First-principles data

Compound	Space group	Case	Theory	Remark	Result
Ru₃MnNbTa	No. 139	-	AM05	-	density of states within about 0.4 eV of the Fermi energy 0.716 states/eV per atom; DOS spin polarization near EF 14.11 %; largest on-site spin moment 3.525 μB
Sn3Ge8C3	Cm	neutral C vacancy (site 1 of 3), 42-atom cell, from the pure elements	PET-OMat-S (machine-learned potential)	-	defect formation energy -0.96 eV
MnNaRb₂F₆	-	thin (100)-oriented layer, t ≈ 12 Å, outermost F atoms replaced with Br	r²SCAN	-	total magnetic moment per atom 0.44 μ_B/atom
NbSc₂LiN₄	No. 42	neutral N vacancy (V_N) (next to 2 Li, 2 Nb and 2 Sc), 32-atom simulation cell, with respect to the elemental phases	PET-OMat-S (machine-learned potential)	-	defect formation energy 1.93 eV
PtRuBaO₆ (112̄0) surface	No. 149	d_slab = 10.5 Å	r²SCAN	-	avg. NN distance rNN 1.961 Å; distance between the top and bottom atomic planes of the slab 10.98 Å; closest atom–atom distance 1.668 Å
Sr₂SnO₄ (distrontium stannate)	No. 64	Ag at the Sr position (Ag_Sr), 1/8 substitution	r²SCAN	-	cell spin magnetic moment 1 μB; largest on-site spin moment 0.344 μB
In₄Co₂La₃	No. 143	neutral La vacancy (V_La), 27-atom simulation cell, with respect to the elemental phases	LDA	doubtful: it includes the strain energy of another functional's geometry	defect formation energy 3.00 eV
Zr₃SiO₈	No. 121	N at the O position (N_O) (4-fold site), 1/32 substitution	HSE06	-	energy of substitution 5.43 eV
Cd₂Rb₂OSe₂ (010) surface	No. 12	d_slab = 10.6 Å	HSE06	-	calculated min. direct gap 2.430 eV
Ru2NiAl2	I4mm	-	PBEsol	-	E_form -0.40 eV/atom
Fe₂Y₃B₂N₃ (100) surface	No. 139	d_slab = 3.4 Å	LDA	doubtful: it includes the strain energy of another functional's geometry	surface energy per unit area 2.53 J/m2
Ga₃InZn₄Ca₂	No. 21	Sn at the Zn position (Sn_Zn) (site 1 of 3), 1/12 substitution	r2SCAN+SOC	-	density of states within about 0.4 eV of the Fermi energy 0.283 states/eV per atom